DFT results

Crystal  System  Method  Remark  Removal energy at the easiest site found, with any ligands taken from the surface [eV]
rearranged fluorinated hex-La$_{2}$O$_{3}$(0001) carrying F and 0.8 adsorbed HF per nm²  removal of one surface atom as LaF3(g), 1.20 nm² surface cell  HSE06//r2SCAN+rVV10  not checked against measurements; a rebuilt layer, which a real surface needn't reach; an upper bound  5.36